Simulation summary

monoclinic HfO2, substitutional Mn on the Hf site (Mn(Hf)), most stable configuration of each charge state; r2SCAN (remark: the supercell may bias an open shell's anisotropy; not checked against measurements); lowest principal value of the elastic dipole (positive if it expands the crystal) (charge 0): -16.4 eV; middle principal value of the elastic dipole (positive if it expands the crystal) (charge 0): -6.1 eV; highest principal value of the elastic dipole (positive if it expands the crystal) (charge 0): -0.9 eV
CuAu-type In0.5Ga0.5As, complex formed by a Ga-site vacancy and a H interstitial defect (V(Ga)–H(i)), ordered alloy, lowest-energy configuration for each charge state; r2SCAN (remark: not checked against measurements); lowest principal value of the elastic dipole (positive if it expands the crystal) (charge -2, Fermi level at the valence band top): -3.8 eV; middle principal value of the elastic dipole (positive if it expands the crystal) (charge -2, Fermi level at the valence band top): -3.2 eV; highest principal value of the elastic dipole (positive if it expands the crystal) (charge -2, Fermi level at the valence band top): -0.5 eV
4H-SiC in P63mc, interstitial Ni, in its lowest form at each charge; r2SCAN (remark: not checked against measurements); lowest principal value of the elastic dipole (positive if it expands the crystal) (charge +1, Fermi level at the valence band top): 10.3 eV; middle principal value of the elastic dipole (positive if it expands the crystal) (charge +1, Fermi level at the valence band top): 13.1 eV; highest principal value of the elastic dipole (positive if it expands the crystal) (charge +1, Fermi level at the valence band top): 15.5 eV
β-Si3N4, complex formed by substitutional C on the N site and substitutional O on the N site (C(N)–O(N)), most stable configuration of each charge state; DD-r²SCAN (remark: not checked against measurements); lowest principal value of the elastic dipole (positive if it expands the crystal) (charge 0): -2.0 eV; middle principal value of the elastic dipole (positive if it expands the crystal) (charge 0): 5.8 eV; highest principal value of the elastic dipole (positive if it expands the crystal) (charge 0): 6.4 eV
AlN, Ru interstitial defect (Ru(i)), at the lowest point of the migration energy curve; PBEsol (remark: a rival form or path lies close; not checked against measurements); lowest principal value of the elastic dipole (positive if it expands the crystal) (charge +2, Fermi level at the valence band top): 11.2 eV; middle principal value of the elastic dipole (positive if it expands the crystal) (charge +2, Fermi level at the valence band top): 11.2 eV; highest principal value of the elastic dipole (positive if it expands the crystal) (charge +2, Fermi level at the valence band top): 18.5 eV
monoclinic InGaZnO4 in No. 10, complex formed by substitutional Hf on the In site and substitutional Li on the Zn site (Hf(In)–Li(Zn)), cation-ordered phase, lowest-total-energy configuration at each defect charge; DD-r²SCAN (remark: the supercell may bias an open shell's anisotropy; not checked against measurements); lowest principal value of the elastic dipole (positive if it expands the crystal) (charge +1, Fermi level at the valence band top): -2.6 eV; middle principal value of the elastic dipole (positive if it expands the crystal) (charge +1, Fermi level at the valence band top): -0.5 eV; highest principal value of the elastic dipole (positive if it expands the crystal) (charge +1, Fermi level at the valence band top): 0.4 eV
monoclinic ZrO2, substitutional Si on the Zr site (Si(Zr)), most stable configuration of each charge state; HSE06 (remark: the supercell may bias an open shell's anisotropy; not checked against measurements); lowest principal value of the elastic dipole (positive if it expands the crystal) (charge -1, Fermi level at the valence band top): -0.1 eV; middle principal value of the elastic dipole (positive if it expands the crystal) (charge -1, Fermi level at the valence band top): 3.0 eV; highest principal value of the elastic dipole (positive if it expands the crystal) (charge -1, Fermi level at the valence band top): 7.7 eV
zinc blende Si0.5Ge0.5, Mn interstitial defect (Mn(i)), atomically ordered alloy, minimum-energy site along the migration pathway; r2SCAN (remark: not checked against measurements); lowest principal value of the elastic dipole (positive if it expands the crystal) (charge +1, Fermi level at the valence band top): 3.7 eV; middle principal value of the elastic dipole (positive if it expands the crystal) (charge +1, Fermi level at the valence band top): 4.9 eV; highest principal value of the elastic dipole (positive if it expands the crystal) (charge +1, Fermi level at the valence band top): 4.9 eV
α-quartz SiO2, Pt interstitial defect (Pt(i)), most stable configuration of each charge state; DD-r²SCAN (remark: not checked against measurements); lowest principal value of the elastic dipole (positive if it expands the crystal) (charge 0): 1.0 eV; middle principal value of the elastic dipole (positive if it expands the crystal) (charge 0): 6.5 eV; highest principal value of the elastic dipole (positive if it expands the crystal) (charge 0): 9.2 eV
GaN, substitutional Ag on the Ga site (Ag(Ga)), most stable configuration of each charge state; DD-r²SCAN (remark: not checked against measurements); lowest principal value of the elastic dipole (positive if it expands the crystal) (charge -2, Fermi level at the valence band top): 10.7 eV; middle principal value of the elastic dipole (positive if it expands the crystal) (charge -2, Fermi level at the valence band top): 10.7 eV; highest principal value of the elastic dipole (positive if it expands the crystal) (charge -2, Fermi level at the valence band top): 16.6 eV
zinc blende ZnS, complex formed by substitutional Cl on the S site and a H interstitial defect (Cl(S)–H(i)), most stable configuration of each charge state; DD-r²SCAN (remark: not checked against measurements); lowest principal value of the elastic dipole (positive if it expands the crystal) (charge 0): -0.1 eV; middle principal value of the elastic dipole (positive if it expands the crystal) (charge 0): 6.5 eV; highest principal value of the elastic dipole (positive if it expands the crystal) (charge 0): 6.5 eV
hexagonal La2O3, substitutional Al on the La site (Al(La)), most stable configuration of each charge state; r2SCAN (remark: not checked against measurements); lowest principal value of the elastic dipole (positive if it expands the crystal) (charge 0): -10.6 eV; middle principal value of the elastic dipole (positive if it expands the crystal) (charge 0): -10.6 eV; highest principal value of the elastic dipole (positive if it expands the crystal) (charge 0): 1.2 eV
bixbyite In2O3 in Ia-3, Ti on In's site next to interstitial O, in its lowest form at each charge; r2SCAN (remark: not checked against measurements); lowest principal value of the elastic dipole (positive if it expands the crystal) (charge +1, Fermi level at the valence band top): -2.5 eV; middle principal value of the elastic dipole (positive if it expands the crystal) (charge +1, Fermi level at the valence band top): -0.6 eV; highest principal value of the elastic dipole (positive if it expands the crystal) (charge +1, Fermi level at the valence band top): 2.3 eV
beta-Ga2O3 in C2/m, Zn on Ga's site, in its lowest form at each charge; DD-r²SCAN (remark: the supercell may bias an open shell's anisotropy; not checked against measurements); lowest principal value of the elastic dipole (positive if it expands the crystal) (charge +1, Fermi level at the valence band top): 3.8 eV; middle principal value of the elastic dipole (positive if it expands the crystal) (charge +1, Fermi level at the valence band top): 5.5 eV; highest principal value of the elastic dipole (positive if it expands the crystal) (charge +1, Fermi level at the valence band top): 10.9 eV
sapphire (Al2O3), substitutional Ta on the Al site (Ta(Al)), most stable configuration of each charge state; r2SCAN (remark: the supercell may bias an open shell's anisotropy; not checked against measurements); lowest principal value of the elastic dipole (positive if it expands the crystal) (charge 0): 15.2 eV; middle principal value of the elastic dipole (positive if it expands the crystal) (charge 0): 18.1 eV; highest principal value of the elastic dipole (positive if it expands the crystal) (charge 0): 18.1 eV
bromellite (BeO), complex formed by a Be-site vacancy and a H interstitial defect (V(Be)–H(i)), most stable configuration of each charge state; HSE06 (remark: not checked against measurements); lowest principal value of the elastic dipole (positive if it expands the crystal) (charge 0): 2.2 eV; middle principal value of the elastic dipole (positive if it expands the crystal) (charge 0): 3.4 eV; highest principal value of the elastic dipole (positive if it expands the crystal) (charge 0): 5.6 eV